When RbAu4In6 in No. 187 is calculated with DFT-PBEsol, the formation energy is -0.27 eV per atom.
When RhSn in No. 194 is calculated with DFT-PBE, the formation energy is -0.45 eV per atom.
We ran PET-OMat-S (machine-learned potential) on La2PbSnS6 in P21/c and found that its formation energy is -1.22 eV per atom.
When Zr4AlSn in No. 187 is calculated with rSCAN (remark: doubtful: it includes the strain energy of another functional's geometry), the formation energy is -0.47 eV per atom.
When Zr3Ta3In4 in No. 38 is calculated with PET-OMat-S (machine-learned potential), the formation energy is 0.13 eV per atom.
When Ta2VN3 in No. 155 is calculated with DFT (LDA), the formation energy is -1.53 eV per atom.
When lanthanum aluminum oxide (LaAlO3) in No. 156 is calculated with DFT-PBE (remark: doubtful: it includes the strain energy of another functional's geometry), the formation energy is -2.70 eV per atom. As measured, La2Al2O6 (R-3c) has a formation enthalpy of -3588 kJ/mol, or -3.7185 eV/atom (298 K).
When Si3C5 in No. 215 is calculated with LAK, the formation energy is 0.15 eV per atom.
When ordered In0.75Ga0.25N in No. 8 is calculated with DFT-r2SCAN, the formation energy is -0.19 eV per atom.
We ran PBE+D4 on ordered GaP0.5Sb0.5 in No. 115 and found that its formation energy is -0.19 eV per atom.
When In3AlGaN2P3 in No. 8 is calculated with DFT-r2SCAN (remark: doubtful: it includes the strain energy of another functional's geometry), the formation energy is -0.34 eV per atom.
We ran PBE+U on CuVSiO4 in No. 63 and found that its formation energy is -2.33 eV per atom.
When GdNbV4 in P-3m1 is calculated with PBE+U, the formation energy is 0.19 eV per atom.
When K2ReCl3Br3 in R3m is calculated with DFT-PBEsol (remark: doubtful: it includes the strain energy of another functional's geometry), the formation energy is -1.19 eV per atom.
We ran DFT-PBE on SrMgCl4 in P4/mmm and found that its formation energy is -2.02 eV per atom.
When SiSn in P3m1 is calculated with RPBE (remark: doubtful: it includes the strain energy of another functional's geometry), the formation energy is 0.22 eV per atom.
When Rb3Mn2ZnF9 in P63/mmc is calculated with PBE+U, the formation energy is -2.94 eV per atom.
When Nb4C3N in No. 221 is calculated with DFT-r2SCAN, the formation energy is -0.80 eV per atom.
We ran DFT (LDA) on WMoS2Te2 in No. 187 and found that its formation energy is -0.52 eV per atom.
When MgCdZn2O4 in No. 6 is calculated with PBE+D3 (remark: doubtful: it includes the strain energy of another functional's geometry), the formation energy is -1.55 eV per atom.
When PbSn4S5 in No. 139 is calculated with PW91 (remark: doubtful: it includes the strain energy of another functional's geometry), the formation energy is -0.49 eV per atom.
When La4PdCoO8 in C2/m is calculated with DFT-PBEsol (remark: doubtful: it includes the strain energy of another functional's geometry), the formation energy is -2.60 eV per atom.
We ran DFT-PBEsol on In2AlP2As in No. 156 and found that its formation energy is -0.27 eV per atom.
We ran DFT-r2SCAN on La2FeSiO6 in No. 2 (remark: not the ground state; doubtful: it includes the strain energy of another functional's geometry) and found that its formation energy is -3.05 eV per atom.
When InGaAlP3 in No. 156 is calculated with PET-MAD-S 1.6 (machine-learned potential), the formation energy is -0.51 eV per atom.
We ran MACE-MPA-0 (machine-learned potential) on Co3NiFe4 in No. 229 and found that its formation energy is -0.03 eV per atom.
When TmEuHg2Sn in No. 136 is calculated with PBE+U, the formation energy is -0.43 eV per atom.
We ran PET-OMat-S (machine-learned potential) on MgCo6Ge3Si3 in No. 187 and found that its formation energy is -0.35 eV per atom.
We ran DFT (LDA) on MgZn2SSe2 in P-3m1 and found that its formation energy is -0.74 eV per atom.
We ran DFT-PBEsol on a sheet of ZrSn2STe4Se and found that its formation energy is -0.41 eV per atom.
When Zn2MgBr6 in No. 164 is calculated with DFT-PBE, the formation energy is -0.91 eV per atom.
We ran PET-OMAD-S (machine-learned potential) on TaWSi4 in No. 65 and found that its formation energy is -0.46 eV per atom.